{"compound": "diamond cubic Si", "space_group": "Fd-3m", "system": "Sn on Si's site next to interstitial N, charge 0, spin 1/2, about Cs symmetry, nucleus: Si with 4 Si at 2.33 to 2.36 Å, 3.75 Å from the atom with the most spin, mean of 2 alike", "method": "PBEsol on HSE06 geometries", "remark": "sensitive to the k-mesh", "spin density integrated over the atom's Voronoi cell [electrons]": 0.026}
{"compound": "amorphous SiO2 with 4.1 OH per nm²", "system": "reaction O-H* + Mo(cht)(CO)3 → O-Mo(CO)3(cht·H)* (Mo(cht)(CO)3 = tricarbonyl(cycloheptatriene)molybdenum) at a full inhibitor layer of trimethoxy(propyl)silane (bound by Si(nPr)(OMe)3 + H* → SiC5H13O2* + CH4O; 2.8 per nm²), less one molecule per cell,, 1.45 nm² cell", "method": "r2SCAN+rVV10", "remark": "not checked against measurements; an unconfirmed saddle; one patch of a glass that a learned potential made; the slab has a lower form", "ETS relative to the separated reactants [eV]": 0.55, "Ea from the adsorbed state [eV]": 1.50, "ETS(inhibited) − ETS(uninhibited), each at its best site [eV]": 0.50}
{"compound": "Mg-Ta co-doped wurtzite AlN with 25% Mg and 12.5% Ta on the cation sites", "system": "(0001) film at -2% biaxial strain, one quasi-random Al30Mg12Ta6N48 cell", "method": "r2SCAN", "remark": "the same calculation in r2SCAN+rVV10 missed its lab check", "ε∞,⊥": 4.71, "ion-clamped dielectric constant parallel to c": 5.06}
{"compound": "a-InGaZnO4 (cooling rate 270 K/ps)", "system": "O atom (bonded to 1 In and 3 Zn at 1.97 to 2.20 Å), defect-free, quenched sample 4", "method": "LAK on r2SCAN geometries", "remark": "such values missed their lab check; a learned potential made the glass", "¹⁷O quadrupole coupling C_Q (eQV_zz/h) [MHz]": 2.16}
{"compound": "titanium aluminide", "space_group": "P4/mmm, No. 123", "system": "interstitial N (N_i) diffusion", "method": "PBEsol on rescaled r2SCAN geometries", "remark": "not checked against measurements; run without spin, though r2SCAN would give the crystal moments; reaching this path from the most stable site may cost more", "diffusion barrier in the (001) plane without zero-point correction [eV]": 2.22, "Em in the (001) plane (incl. r2SCAN ZPE) [eV]": 2.19}
{"compound": "Ru2Si", "space_group": "Pnma, No. 62", "system": "randomly distributed Ru vacancies, 6.2 per 100 lattice sites, or 9% of the Ru sites", "method": "LDA on PBEsol geometries", "DOS at EF [states/(eV atom)]": 0.82}
{"compound": "(2×2)-O_fcc/Ir(111) at θ_O = 0.25", "system": "C atom (bonded to H and 2 C, and to Ir of the surface) of intact adsorbed acetylacetone (enol), coverage 0.98 per nm²", "method": "PBEsol ΔSCF on r2SCAN+rVV10 geometries", "remark": "not checked against measurements; a bond of the surface opens", "core-level C 1s binding-energy shift (relative to C bonded to H and 2 C in gaseous Hacac, after adding the adsorbate-free surface's work function) [eV]": -0.95}
{"compound": "bare ruthenium(0001)", "system": "tetrakis(dimethylamido)hafnium adsorbed on a full inhibitor layer of 3-hexyne (bound by hexyne → C6H9* + ½ H2; 3.2 per nm²), less one molecule per cell,, 1.57 nm² cell", "method": "r2SCAN+rVV10", "remark": "a better pose may have been missed", "nearest-neighbor distance from the molecule's Hf to inhibitor H [Å]": 3.13, "vertical position of the precursor's Hf atom relative to the topmost non-hydrogen atom of the unperturbed layer, positive above [Å]": 3.4, "Q_Bader(adsorbate) [e]": 0.02}
{"compound": "the reaction (CH3)3CN* → CH3C(CH2)(CH3)N* + H* on Mo(110) precovered with 7.1 Cl per nm²", "system": "1.12 nm² cell", "method": "rev-vdW-DF2", "remark": "the layer rearranges into a higher form than its reference, and a lower one may exist", "C–H distance in the transition state, breaking bond [Å]": 1.65, "rigid-slab imaginary frequency at the first-order saddle point, given as a positive number [cm-1]": 867, "q_Bader(ads) at the TS [e]": -1.14, "ΔE_ZPE‡ for the forward reaction [eV]": -0.17}
{"compound": "amorphous TiO2 with 4.1 OH per nm²", "system": "reaction O-H* + MoCl5 → O-MoCl4* + HCl at a full inhibitor layer of bis(dimethylamino)dimethylsilane (bound by SiMe2(NMe2)2 + H* → SiC4H12N* + C2H7N; 2.0 per nm²), less one molecule per cell,, 1.46 nm² cell", "method": "r2SCAN+rVV10", "remark": "one patch of a glass that a learned potential made", "transition-state Bader charge of the reacting O atom [e]": -1.13, "transition-state Bader charge of the reacting H atom [e]": 0.52, "transition-state Bader charge of the reacting Mo atom [e]": 2.21, "transition-state Bader charge of the reacting Cl atom [e]": -0.52}
{"compound": "free-standing (100) slab of monoclinic (P21/c) Hf0.5Zr0.5O2 with 6 cation layers", "system": "Hf and Zr in alternate planes, with 2 H2O taken up on each face per 27 Å² cell", "method": "HSE06 on r2SCAN+rVV10 geometries", "remark": "not checked against measurements; sensitive to the arrangement of H", "absolute vacuum-level difference between the two surfaces [eV]": 0.00, "Δ(E_vac − E_VBM) relative to the bare film (bulk VBM, mean of the two faces) [eV]": -1.06}
{"compound": "polar Pca2₁ phase of Hf0.5Zr0.5O2 with 6.25 cat.% Sc and compensating vacancies on 1.56% of O sites", "system": "(111) film at -2% biaxial strain, one quasi-random Hf15Zr15Sc2O63 cell, lowest unconstrained path found for polarization reversal in 32 formula units", "method": "r2SCAN+rVV10", "V/N_cation at the transition state [Å3]": 33.23, "calculated VBM–CBM gap (at the transition state) [eV]": 4.25}